DFT results

P21/c monoclinic phase of HfO2 with Si dopants occupying 18.8% of cation sites, stress-free, one quasi-random Hf26Si6O64 cell | hybrid DFT (HSE06) (remark: not checked against measurements; the monoclinic phase is strongly distorted) | shortest cell edge in the pseudocubic setting: 5.020 Å | length of the middle pseudocubic axis: 5.056 Å | pseudocubic long-axis length: 5.315 Å